| Formula | Space group | System | Theory | Result |
|---|---|---|---|---|
| ReNaO4 | I4_1/amd | - | LDA | m_h* (harmonic average over directions) 2.781 m_0 |
| Nb2Zr2HfN5 | R3m | at 8 GPa | PBE | volume 11 Å3/atom |